Simulation summary

According to HISS, N-vacancy defect near the interface between Si<sub>3</sub>N<sub>4</sub> and GaN(1-100) (4.1 Å into the amorphous Si3N4 from interface 2, at a site bonded to 3 Si) (remark: one site in one model; shallow levels aren't counted) has a stable charge state for E<sub>F</sub> from E<sub>V</sub> to E<sub>C</sub> in GaN of 1 e.